DFT results

crystal  system  theory  remark  result
a free-standing (10-10) film of 5 cation layers cut from wurtzite (P63mc) ZnO  bare  r2SCAN+rVV10  not checked against measurements  out-of-plane distance between metal-ion layers 1 and 2, numbered from each free surface and averaged over the two 2.702 Å; out-of-plane distance between metal-ion layers 2 and 3, numbered from each free surface and averaged over the two 2.780 Å
isolated slab with 6 metal-atom layers built from bulk P42/nmc Hf0.5Zr0.5O2 in the (110) orientation  indexed on a 3.6 × 3.6 × 5.2 Å cell, Hf and Zr in alternate planes, with 2 NH3 taken up on each face per 26 Å² cell  r2SCAN+rVV10  not checked against measurements; it may have no barrier to the lower form; only metastable  out-of-plane distance between metal-ion layers 1 and 2, numbered from each free surface and averaged over the two 2.492 Å; out-of-plane distance between metal-ion layers 2 and 3, numbered from each free surface and averaged over the two 2.545 Å; out-of-plane distance between metal-ion layers 3 and 4, numbered from each free surface and averaged over the two 2.532 Å
isolated slab with 12 metal-atom layers built from bulk P42/nmc HfO2 in the (112) orientation  indexed on a 3.6 × 3.6 × 5.2 Å cell, bare, held to its symmetry  r2SCAN+rVV10  not checked against measurements; keeps its phase only while its symmetry is held  out-of-plane distance between metal-ion layers 1 and 2, numbered from each free surface and averaged over the two 1.362 Å; out-of-plane distance between metal-ion layers 2 and 3, numbered from each free surface and averaged over the two 2.081 Å; out-of-plane distance between metal-ion layers 3 and 4, numbered from each free surface and averaged over the two 1.683 Å; out-of-plane distance between metal-ion layers 4 and 5, numbered from each free surface and averaged over the two 1.844 Å; out-of-plane distance between metal-ion layers 5 and 6, numbered from each free surface and averaged over the two 1.789 Å; out-of-plane distance between metal-ion layers 6 and 7, numbered from each free surface and averaged over the two 1.808 Å
free-standing (100) nanosheet of β-Ga2O3 (C2/m) containing 6 layers of cations  indexed on a 12.2 × 3.0 × 5.8 Å cell, 2×1 cell, with 4 H2O taken up on each face per 35 Å² cell  r2SCAN+rVV10  not checked against measurements  out-of-plane distance between metal-ion layers 1 and 2, numbered from each free surface and averaged over the two 2.976 Å; out-of-plane distance between metal-ion layers 2 and 3, numbered from each free surface and averaged over the two 2.979 Å; out-of-plane distance between metal-ion layers 3 and 4, numbered from each free surface and averaged over the two 2.967 Å
isolated slab with 5 metal-atom layers built from bulk antipolar Pbca ZrO2 in the (211) orientation  indexed on a 10.1 × 5.3 × 5.1 Å cell, at +1.5% biaxial strain, bare  r2SCAN+rVV10  not checked against measurements  out-of-plane distance between metal-ion layers 1 and 2, numbered from each free surface and averaged over the two 2.930 Å; out-of-plane distance between metal-ion layers 2 and 3, numbered from each free surface and averaged over the two 2.926 Å
unsupported monoclinic θ-Al2O3(-201) film (C2/m, 10 cation layers)  indexed on a 11.8 × 2.9 × 5.6 Å cell, bare  r2SCAN+rVV10  not checked against measurements  out-of-plane distance between metal-ion layers 1 and 2, numbered from each free surface and averaged over the two 1.591 Å; out-of-plane distance between metal-ion layers 2 and 3, numbered from each free surface and averaged over the two 2.793 Å; out-of-plane distance between metal-ion layers 3 and 4, numbered from each free surface and averaged over the two 1.728 Å; out-of-plane distance between metal-ion layers 4 and 5, numbered from each free surface and averaged over the two 2.781 Å; out-of-plane distance between metal-ion layers 5 and 6, numbered from each free surface and averaged over the two 1.748 Å
a free-standing (100) film of 8 cation layers cut from anatase (I41/amd) TiO2  2×1 cell, with 10 H2O taken up on each face per 72 Å² cell  r2SCAN+rVV10  not checked against measurements  out-of-plane distance between metal-ion layers 1 and 2, numbered from each free surface and averaged over the two 1.873 Å; out-of-plane distance between metal-ion layers 2 and 3, numbered from each free surface and averaged over the two 1.910 Å; out-of-plane distance between metal-ion layers 3 and 4, numbered from each free surface and averaged over the two 1.874 Å; out-of-plane distance between metal-ion layers 4 and 5, numbered from each free surface and averaged over the two 1.901 Å
free-standing wurtzite (P6_3mc) AlN(0001) slab with 6 cation layers  bare  r2SCAN+rVV10  not checked against measurements; it may have no barrier to the lower form; only metastable  interlayer spacing between cation layers 1 and 2 (numbered from the positively polarized surface) 2.490 Å; interlayer spacing between cation layers 2 and 3 (numbered from the positively polarized surface) 2.445 Å; interlayer spacing between cation layers 3 and 4 (numbered from the positively polarized surface) 2.444 Å; interlayer spacing between cation layers 4 and 5 (numbered from the positively polarized surface) 2.450 Å; interlayer spacing between cation layers 5 and 6 (numbered from the positively polarized surface) 2.441 Å